First-principles data

We ran r2SCAN meta-GGA on InY$_{2}$ (P6$_{3}$/mmc) and found that its spectral width of the hyperbolic region is 0.00 eV, its chroma is 5, its L* is 73, its red–green coordinate a* is 3, its b* color value (+ yellow, − blue) is 4 and its lowest plasma energy ħω_p over all polarisations is 2.34 eV.
We ran r2SCAN meta-GGA on AlCuLu (P$\bar{6}$2m) and found that its spectral width of the hyperbolic region is 0.00 eV, its chroma is 1, its L* is 78, its red–green coordinate a* is 1, its b* color value (+ yellow, − blue) is -1 and its lowest plasma energy ħω_p over all polarisations is 4.09 eV.